Calculated properties

orthorhombic AgAl4IrY2 in Amm2, Mössbauer hyperfine parameters of 193Ir | r2SCAN | Ir quadrupole splitting 1.79 mm/s | main component V$_{zz}$ of the EFG tensor at Ir 11.6 ×10²¹ V/m² | quadrupole asymmetry parameter for iridium 0.15